DFT (PBEsol) run on SnHf₃CGe₃ in P3m1 (remark: doubtful: it relaxed to a cell whose proportions differ from the given one's by over 8%) finished: N(E) within ~0.2 eV of EF = 0.401 states/eV per atom
DFT (PBEsol) run on Nb₂TiCN₂ in I4/mmm finished: N(E) within ~0.2 eV of EF = 0.385 states/eV per atom, G_Hill = 167.8 GPa, Young's modulus E in the Hill approximation = 423.2 GPa, c11 = 552.0 GPa, c12 = 276.3 GPa, c13 = 132.5 GPa
optB86b-vdW run on Pt₂Au₃ in R3̄m finished: N(E) within ~0.2 eV of EF = 0.463 states/eV per atom
HSE06 hybrid DFT run on In₄GaN₂Sb₃ in R3m (remark: doubtful) finished: N(E) within ~0.2 eV of EF = 0.145 states/eV per atom
SCAN run on LiAgRuH6 in P-6m2 finished: N(E) within ~0.2 eV of EF = 0.282 states/eV per atom
r2SCAN meta-GGA run on Tl4H3F in I4/mmm finished: N(E) within ~0.2 eV of EF = 0.148 states/eV per atom
rev-vdW-DF2 run on SnFe₃Ge₂ in P6/mmm finished: N(E) within ~0.2 eV of EF = 1.118 states/eV per atom, DOS spin polarization near EF = -41.10 %, largest atomic spin magnetic moment = 1.430 μB
HSE06 hybrid DFT run on Zr2TaSiC4 in P3m1 finished: N(E) within ~0.2 eV of EF = 0.370 states/eV per atom, G_Hill = 58.79 GPa, Young's modulus E in the Hill approximation = 158.4 GPa, c11 = 268.4 GPa, c12 = 118.0 GPa, c13 = 119.5 GPa
DFT (PBEsol) run on ZrNi₂Si₂ in I4/mmm finished: N(E) within ~0.2 eV of EF = 0.591 states/eV per atom, free-carrier plasma energy averaged over all directions = 5.246 eV, ωp (basal plane) = 4.603 eV, bare c-axis plasma frequency ωp,c = 6.340 eV, ρ0λ averaged over transport directions = 9.526 10⁻¹⁶ Ω m², in-plane ρλ product = 11.46 10⁻¹⁶ Ω m²
WC run on CaGaIn₅ in P4/mmm finished: N(E) within ~0.2 eV of EF = 0.408 states/eV per atom
r2SCAN meta-GGA run on LaSc2Mg3 in P4/mmm finished: N(E) within ~0.2 eV of EF = 1.035 states/eV per atom, free-carrier plasma energy averaged over all directions = 2.624 eV, ωp (basal plane) = 2.750 eV, bare c-axis plasma frequency ωp,c = 2.354 eV, ρ0λ averaged over transport directions = 22.05 10⁻¹⁶ Ω m², in-plane ρλ product = 20.34 10⁻¹⁶ Ω m²
WC run on Zr₂RuPd in Fm3̄m finished: N(E) within ~0.2 eV of EF = 0.830 states/eV per atom, ⟨vF⟩ = 4.551 10⁵ m/s